Computed values

MS2 run on Li₂HfV (Pmmm) finished: density of states within about 0.4 eV of the Fermi energy = 0.796 states/eV per atom
DFT (PBEsol) run on Mg₂LiAu (R-3m), (2,2) superlattice finished: density of states within about 0.4 eV of the Fermi energy = 0.338 states/eV per atom
DFT (PBE) run on TaNbN2 (P321) finished: density of states within about 0.4 eV of the Fermi energy = 0.118 states/eV per atom
DFT (PBE) run on Pt₂NiPdSi₄ (Pm), (2,2) superlattice (remark: doubtful: differences from other cells or methods may come from unequal k-meshes, smearings or other settings) finished: density of states within about 0.4 eV of the Fermi energy = 0.279 states/eV per atom
DFT (r2SCAN) run on TiNiCo₂Si₂ (Pmc2₁), (1,1) superlattice finished: density of states within about 0.4 eV of the Fermi energy = 0.690 states/eV per atom
DFT (PBEsol) run on cubic Laves phase SrPd₂ (Fd-3m) finished: density of states within about 0.4 eV of the Fermi energy = 0.463 states/eV per atom
DFT (r2SCAN) run on C15 ZrV₂ (Fd-3m) finished: density of states within about 0.4 eV of the Fermi energy = 1.950 states/eV per atom
TPSS run on Mo2PtAg (Pmm2) finished: density of states within about 0.4 eV of the Fermi energy = 0.656 states/eV per atom